Computed values

According to r2SCAN+rVV10, a metal–ferroelectric–metal stack (P4mm PbZr$_{0.5}$Ti$_{0.5}$O$_3$ (001) film, CoAl (001) electrodes with Co termination, short-circuited) (17 cation planes thick, ending in PbO, ordered alloy, CsCl-type CoAl strained to fit the film, abrupt single-domain model) (remark: not checked against measurements) has a polarization perpendicular to the film for the geometry of its central layers, taken at zero electric field of 80.2 μC cm⁻², a mid-film ε$_⊥$ (vs. bulk clamped to the film's in-plane lattice) of -0.3 % and a bulk value of the average out-of-plane cation–anion polar shift of 0.42 Å.
At the transition-state theory on r2SCAN+rVV10 with rev-vdW-DF2's prefactor level, a single Pd adatom on bare TiN(111), ending in Ti (remark: this method missed its lab check on barriers; the program warned about an electronic state; the slab's magnetism may be an artefact; only a scale, as the barrier is under 3 kT) shows a hopping rate per path in the easiest direction at 250 °C of 7.4e+10 s⁻¹ and a hopping rate per path in the easiest direction at 400 °C of 1.4e+11 s⁻¹.
At the DFT (PBEsol) level, the band of the bend of SiH bonded to three Si (10 modes per cell) at the reacting site before the step Si-H* + Hf(MeCp)2Me(OMe) → Si-Hf(MeCp)2(OMe)* + CH4 on Si(100)-(2×1), with one H on each dimer atom (1.2 nm² cell) (remark: not checked against measurements) shows a surface-normal component of the infrared intensity per cell of 0.7 km/mol.
At the ωB97M-V/SMD//B3LYP-D4 with 12 explicit outer waters level, the aqueous equilibrium [MoO2(C2H3O2)(C2H4O2)(OH)(H2O)] ⇌ [MoO3(C2H3O2)(C2H4O2)]⁻ + H2O + H⁺ (ligand, in any protonation state: acetate) (remark: this method missed its lab check; the method's mean absolute error on like measurements is 1.6 log units) shows a −log₁₀ K$_a$ (T = 25 °C) of 2.1 and a standard Gibbs free energy of reaction at 25 °C of 11.9 kJ mol⁻¹.
According to PBEsol on rescaled r2SCAN geometries, I in an interstitial position ($\mathrm{I_{i}}$) in tantalum(III) nitride (TaN) in No. 189 (another low site, I takes a site of N and pushes that atom out, I next to 5 Ta and 5 N, host Ta/N displaced off the lattice sites, 0.41 Å from the nearest ideal N site) (remark: not checked against measurements; the small cell strains the interstitial, raising its energy) has a relative energy (above r2SCAN's most stable site, which has I next to 5 Ta and 5 N, host Ta/N displaced off the lattice sites; without zero-point energy) of 0.14 eV.
At the r2SCAN with half a core hole level, an O atom (of a hydroxyl; neighbours In at 2.12 Å (which has 4 O), In at 2.32 Å (5 O), In at 2.60 Å (6 O); H at 0.973 Å; 0.97 Å from the defect) at interstitial H (charge +1; as a hydroxyl; nearest metals In at 2.5 Å, In at 2.7 Å, In at 2.8 Å, Zn at 2.9 Å and Zn at 3.1 Å) in amorphous multicomponent oxide with In, Ga and Zn cations in a mole ratio of 2:1:3 (remark: such values missed their lab check; a learned potential made the glass) shows an O K-edge absorption onset shift relative to the same atom without the defect of 2.25 eV and an O K-edge XANES centroid shift (same atom, with defect minus without) of 1.40 eV.
According to rev-vdW-DF2, an ordered monolayer of the thiol C6H6S (R-SH → RS* + H*, R = phenyl, H* on a surface anion) on bare tetragonal SrTiO3(001), SrO-ended (2.2 molecules per nm², 2 per cell) (remark: this kind of calculation missed its lab check; such changes were mostly too negative) has a work function change upon coating (vacuum level shift, no band bending) of 2.30 eV.
At the DLPNO-CCSD(T)/CBS//B3LYP-D4 plus ωB97M-V/SMD solvation level, the aqueous cleavage of the In-As bond of In(OH)2(H2O)-AsH2 (a cluster model of InAs) by OH⁻ (no further explicit waters, etchant at 1 mol/L, hydrolysis) (remark: this method missed its lab check; the change with temperature is unreliable; the metal has fewer neighbors than in many solids, so may react far more easily than its film; the metal may hold too few waters; with so few waters the barrier may be far off; ωB97M-V's barriers on metals are below measured ones) shows a log10(k$_{Eyring}$/s⁻¹) per bond at 80 °C with 1 mol/L etchant of -3.0.
According to r2SCAN+rVV10//rev-vdW-DF2, the reaction RuO(cymene)* → Ru(cymene)* + O* on Ru(10-15) precovered with 8.9 O per nm² (1.69 nm² cell, cymene: p-cymene) (remark: this method puts whole depositions too far uphill; the layer rearranges into a higher form than its reference, and a lower one may exist; the layer rearranges into a lower form than its reference; the layer has a lower arrangement that the search missed; the search may have missed a lower arrangement of the layer) has a reaction energy at infinite separation of the adsorbed species of -0.86 eV.
At the LC-ωPBE-D3(BJ)/SMD//B3LYP-D4 level, Si-Si back-bond oxidation of corner SiH-Si on an H-saturated Si10 cluster mimicking a (111) silicon face, by H$_2$O$_2$ and HCl in water (3 extra waters included explicitly, relative to the preassociated etchant at 1 M, single-step oxidation path) (remark: this method missed its lab check) shows a Δ‡G at 25 °C (greatest increase from the reactants or any preceding local minimum) of 149.9 kJ mol⁻¹ and a log10 of the reaction rate per bond in 1/s from the Eyring equation at 25 °C with the preassociated etchant complex at 1 M of -13.5.
At the optB88-vdW//rev-vdW-DF2 level, AlH(CH$_3$) on Al/Sc-terminated Al$_3$Sc(111) with 5.2 preadsorbed I atoms/nm² (cell cross-section 1.16 nm^2) (remark: the same calculation in rev-vdW-DF2 missed its lab check on clean surfaces; an adsorbed state may be short-lived) shows a weakening of adsorption relative to the clean surface (positive if weaker) of 0.30 eV.
At the HSE06 (partly with r2SCAN force constants) + T-matrix and Boltzmann transport level, Co in an interstitial position ($\mathrm{Co_{i}}$) in aluminium nitride (AlN) (-1 charge state, 1 × 10²⁰ defects per cm³, at 300 K within the relaxation time approximation, excluding scattering by free carriers) (remark: the same calculation in r2SCAN missed its lab check on dopants that give free carriers; the defect's scattering is probably a little low; from a small supercell, whose images affect the defect strongly) shows a phonon frequency at 50% cumulative lattice thermal conductivity of 3.1 THz and a phonon mean free path Λ corresponding to a normalized cumulative thermal conductivity of 50% of 460 nm.
At the PBEsol on HSE06 geometries level, B replacing Si adjacent to Mg replacing Si ($\mathrm{B_{Si}}$–$\mathrm{Mg_{Si}}$) in 4H-carborundum in No. 186 (4H polytype, charge 0, spin 3/2, on the quasi-cubic site of Si and the quasi-cubic site of Si, about C1 symmetry, nucleus: Mg with 4 C at 2.12 to 2.16 Å, part of the defect, 2.12 Å from the atom with the most spin) (remark: the ground state is unsure; the isotropic part lacks core polarization) shows a ²⁵Mg isotropic hyperfine coupling constant of 1.35 MHz and an axial component b of the ²⁵Mg hyperfine tensor (A$_∥$ = A$_{iso}$ + 2b) of -0.48 MHz.
At the HSE06 ΔSCF on r2SCAN geometries level, an O atom (neighbours Ga at 1.95 Å (which has 4 O), Ga at 2.02 Å (5 O), Zn at 2.03 Å (4 O), Ga at 2.09 Å (5 O); 2.08 Å from the defect) at an O vacancy holding one H (charge -1; as H on metal; the missing O was bonded to 1 In, 1 Ga and 2 Zn; nearest metals Zn at 1.9 Å, Zn at 2.0 Å, Ga at 2.2 Å, In at 2.2 Å and Ga at 3.4 Å) in amorphous multicomponent oxide with In, Ga and Zn cations in a mole ratio of 1:4:1 (remark: not checked against measurements; a learned potential made the glass; metals trap two of the electrons, and in HSE06 such forms are almost never as stable as charge +1; includes a lasting rearrangement of the glass; without the cell's charged background, about 0.2 eV higher per unit of positive charge) shows an O 1s core-level shift (CLS) from the mean O binding energy in the pristine film of 0.94 eV.
At the HSE06-D3(BJ)//r2SCAN+rVV10 level, the etch step CH3Cl(g) → CH3 (on 1 O) + Cl (on 1 W) (CH3Cl breaking its C-Cl bond) on clean monoclinic WO$_3$(001) surface (1.08 nm^2 surface supercell) (remark: not checked against measurements) shows a reaction energy with the separated reactants as the zero of energy of -0.10 eV.
At the harmonic transition-state theory on r2SCAN+rVV10//rev-vdW-DF2 level, the reaction HCOOH* → HCO* + OH* on Rh(100) (remark: the same calculation in rev-vdW-DF2 missed its lab check on barriers) shows a log₁₀ of the forward rate constant k$_f$ (s⁻¹) at 200 °C of 10.2, a log₁₀ of the forward rate constant k$_f$ (s⁻¹) at 300 °C of 10.4, a log₁₀ of the forward rate constant k$_f$ (s⁻¹) at 400 °C of 10.5, a log10 of the backward rate constant in site⁻¹ s⁻¹ at 300 °C and unit coverages of 2.8 and a log10 of the reaction probability per incident gas molecule at 300 °C of 0.0.
At the harmonic transition-state theory on rev-vdW-DF2 level, CH$_3$CH$_2$I(ads) → CH$_2$CH$_2$I(ads) + H(ads) on MeCp-covered Ir(111) (1.9 MeCp/nm²) (cell cross-section 1.61 nm^2) (remark: this method missed its lab check on clean surfaces' barriers; any barrier to entering the layer is left out; further bonds break past the saddle) shows a decadic logarithm of the reactive sticking coefficient at 300 °C in the absence of blocking by the layer of 0.0.
At the hybrid DFT (HSE06) level, O at an interstitial site in low-density amorphous InGaZnO$_4$, ρ = 4.75 g cm⁻³ (site adopting a peroxide structure at charge 0, where one O sits 1.96 Å from Zn and 2.13 Å from Ga, and the other 2.02 Å from Zn and 2.16 Å from In) (remark: a learned potential made the glass; not checked against measurements, and a related check on crystals missed; a single hole may be bound too weakly; one site in one model; a lower form of another sort isn't counted) shows a transition level ε(-/2-) measured down from the CBM of 1.60 eV and a transition level ε(-/2-) measured from the VBM of 1.11 eV.
According to DFT (r2SCAN), a Ga atom (bonded to 4 O at 1.82 to 1.90 Å) (the 4th highest in coupling of 4 such) in amorphous Ga-Zn oxide (Ga:Zn = 2:1) (defect-free, quenched sample 7) (remark: such values missed their lab check; a learned potential made the glass; the sign means little, as η is near 1) has a ⁷¹Ga quadrupole coupling constant (C_Q) of -10.7 MHz and an asymmetry η$_Q$ of the quadrupole coupling tensor of 0.97.
According to ωB97M-V//ωB97X-D3(BJ), the gas-phase dissociative ionization e⁻ + Ti(OMe)4(OMe2) → Ti(OMe)4 + Me2O⁺ + 2 e⁻ (remark: not checked against measurements) has a thermochemical onset at 0 K of 10.12 eV.
According to hybrid DFT (HSE06), Li replacing Hf ($\mathrm{Li_{Hf}}$) in hafnium(IV) oxide (HfO$_2$) in No. 137 (remark: not converged with the cell's size; the host's gap may be too narrow) has a transition level ε(2+/+) measured from the VBM of 0.92 eV, a transition level ε(2+/+) measured down from the CBM of 5.41 eV, a transition level ε(+/-) measured from the VBM of 1.63 eV, a transition level ε(+/-) measured down from the CBM of 4.70 eV, a transition level ε(-/3-) measured from the VBM of 1.75 eV and a transition level ε(-/3-) measured down from the CBM of 4.59 eV.
According to transition-state theory on r2SCAN+rVV10, a single molybdenum adatom at an A-type step, with its square microfacet, on Al(111) (remark: this method missed its lab check on barriers; the adatom is metastable, as it's lower once it enters or rearranges the surface) has a per-path rate constant for interlayer hopping down the step at 25 °C of 0.25 s⁻¹, a per-path rate constant for interlayer hopping down the step at 100 °C of 120 s⁻¹, a per-path rate constant for interlayer hopping down the step at 250 °C of 140000 s⁻¹ and a per-path rate constant for interlayer hopping down the step at 400 °C of 7e+06 s⁻¹.
According to LAK on r2SCAN geometries, a Zn atom (bonded to 4 O; 3.72 Å from the defect) at an O vacancy holding two H (charge 0; as two H on metals; the missing O was bonded to 2 Ga and 1 Zn; nearest metals Ga at 1.8 Å, Ga at 2.1 Å, Zn at 2.1 Å, Ga at 3.5 Å and Zn at 3.7 Å) in amorphous Ga-Zn oxide (Ga:Zn = 1:1) (remark: such values missed their lab check; a learned potential made the glass) has a nuclear quadrupole coupling constant C_Q of ⁶⁷Zn of 26.4 MHz.
At the r2SCAN + T-matrix and Boltzmann transport level, C replacing O ($\mathrm{C_{O}}$) in rutile germanium(IV) oxide in No. 136 (charge state -1, 1 unpaired electron, free-carrier scattering neglected, defect concentration 1 × 10²⁰ cm⁻³, T = 300 K, RTA) (remark: this method missed its lab check on dopants that give free carriers; the defect's scattering is probably a little low; leaves out scattering by the defect's spin or reorientation) shows a phonon frequency at 50% cumulative lattice thermal conductivity of 3.9 THz and a phonon mean free path Λ corresponding to a normalized cumulative thermal conductivity of 50% of 75 nm.
At the DD-PBE0 on r2SCAN geometries level, an interstitial Rh atom in a-SiOₓ (x = 1.75) (charge state +1, E$_F$ at midgap, averaged over the lowest-energy site of each cell) (remark: not checked against measurements; the glass is a bond-switching model) shows a solution energy relative to a free rhodium atom of -1.58 eV.
According to HSE06 on r2SCAN geometries, an O atom (bonded to 1 In and 2 Ga at 1.82 to 2.12 Å) in amorphous multicomponent oxide with In, Ga and Zn cations in a mole ratio of 2:3:1 (defect-free, melt-quenched sample 5) (remark: such values missed their lab check; a learned potential made the glass) has an oxygen-17 quadrupolar coupling C_Q of 5.47 MHz.
At the DFT (r2SCAN) level, an O atom (bonded to 1 In and 3 Zn; 2.59 Å from the defect) at an O vacancy with one H 2.2 Å away (charge -1; as H on metal; the missing O was bonded to 2 In and 1 Zn; the metals nearest to the vacant site are Zn at 1.7 Å, In at 1.7 Å, In at 1.9 Å, Zn at 3.1 Å and Zn at 3.5 Å) in amorphous indium-zinc oxide (1:1 In:Zn) (remark: not checked against measurements; a learned potential made the glass; it may ionize in a larger cell; metals trap two of the electrons, and in HSE06 such forms are almost never as stable as charge +1; without the cell's charged background, about 0.2 eV higher per unit of positive charge; with the core hole its sign may differ) shows an initial-state ΔBE(O 1s) vs. the O mean in the defect-free film of -0.05 eV and an O 1s binding energy shift in the initial-state approximation, relative to the same atom without the defect of -0.12 eV.
At the DFT (r2SCAN) level, a freestanding 0.64-nm-thick (110)-oriented thin film of hafnium(III) nitride (HfN) in No. 225 (conduction along [1$\bar{1}$0] at 300 K, 4 atomic planes thick) (remark: not checked against measurements; magnetic here, unlike the bulk, perhaps spuriously; functionals differ widely on its moments) shows a conductance per unit width in the ballistic limit (Fermi energy shifted by -0.2 eV) of 5.65 G₀/nm, a conductance per unit width in the ballistic limit (Fermi energy shifted by -0.1 eV) of 5.86 G₀/nm, a conductance per unit width in the ballistic limit (Fermi energy shifted by +0.1 eV) of 6.48 G₀/nm and a conductance per unit width in the ballistic limit (Fermi energy shifted by +0.2 eV) of 6.53 G₀/nm.
According to r2SCAN+rVV10, Zn_6 on single-layer MoTe$_2$ (most stable structure located, not reacted with the substrate) (remark: this method missed its lab check; a larger cell may hold a lower, longer shape) has a per-atom dissociation energy of the supported cluster into isolated adatoms of 0.37 eV, an energy to remove one atom from the cluster as an isolated adatom of 0.44 eV, a formation energy per atom relative to the bulk metal of 1.11 eV, a per-atom atomization energy of the supported cluster, to free atoms and the bare surface of 0.58 eV, a reaction energy for dissociation into adsorbed fragments of 4 and 2 atoms of 0.74 eV and a reaction energy for dissociation into adsorbed fragments of 3 and 3 atoms of 0.53 eV.
According to HSE06 ΔSCF on r2SCAN geometries, a random atom in amorphous indium-zinc oxide (5:1 In:Zn) (pristine structure) (remark: not checked against measurements; a learned potential made the glass) has a site-averaged O 1s CLS (56 sites, site BE minus mean O BE in the defect-free film) of -0.02 eV, an O 1s chemical shift with respect to the average O 1s binding energy in the defect-free film, lowest of 56 sites of -0.82 eV, an O 1s core-level binding energy shift relative to the O average in the defect-free film (maximum over 56 sites) of 0.58 eV, an intersite spread in the chemical shift of the O 1s photoelectron binding energy (1σ, 56 sites) of 0.31 eV, a relative O 1s binding energy (O mean in the defect-free film set to zero), mean across the 3 sites with 2 In + 2 Zn coordination of -0.11 eV and an O 1s ⟨ΔE$_b$⟩ over the 17 sites with bonds to 3 In (zero at the mean O binding energy of the film without defects) of -0.17 eV.
At the rev-vdW-DF2 level, Ni(cyclo[CCHCHCHCH])(NO) adsorbed at Ni$_2$Al$_3$(10$\bar{1}$1) terminated by Al (remark: this method missed its lab check; some starts fell apart, so it may be short-lived) shows an E$_{form}$ (ref. Ni(s), CH$_4$(g), NH$_3$(g), H$_2$O(g), H$_2$(g)) of 6.29 eV.
According to r2SCAN+rVV10//rev-vdW-DF2, the MoSi$_2$(110) surface step MoO$_2$Br$_2$(a) → MoOBr$_2$(a) + O(a) (tetragonal phase, Mo/Si-terminated) (remark: this method puts whole depositions too far uphill) has a reaction energy at infinite separation of the adsorbed species of -0.44 eV.